First-principles data

ScAl7N8 [Cm], Pd on Al's site, an ordered alloy, on the 2a site with 4 N neighbours at a mean 1.91 Å by r2SCAN (remark: this charge state isn't settled) => closest palladium–nitrogen distance, charge state +1 2.02 Å, Pd displacement from the ideal lattice site, charge state +1 0.35 Å, closest palladium–nitrogen distance, charge state 0 2.11 Å, Pd displacement from the ideal lattice site, charge state 0 0.32 Å